Computed values

With PBEsol, we obtain for InAg (R-3m, rhombohedral) a formation energy of 0.01 eV per atom.